DFT results

Task: estimate the CAM-B3LYP result for Os2WMo3Te8 (P1) (remark: doubtful: it includes the strain energy of another functional's geometry).
Answer: energy of mixing from Mo2OsTe4 and W2OsTe4 in the P-1 structure -2.701 meV/atom